Simulation summary

tetragonal MgSrBa2 in P4/mmm, point defect In_Mg, 1/8 substitution; DFT-r2SCAN; density of states within about 0.4 eV of the Fermi level 1.156 states/eV per atom
Ti3MgO6, (11-20) slab, roughly 8 angstroms thick, using the ordered phase's crystallographic axes; DFT-HSE06; calculated smallest direct gap 0.861 eV
Al2NiPt, (110) slab, thickness ~8 Å, Fe replacing the outermost Al atoms; DFT-r2SCAN; calculated band gap 0.00 eV
monoclinic ordered Cd0.75Hg0.25S in Pm, point defect Ga_Hg, 1/4 substitution; r2SCAN+D4; calculated widest gap near the Fermi level 1.179 eV; calculated gap between filled and empty levels 0.000 eV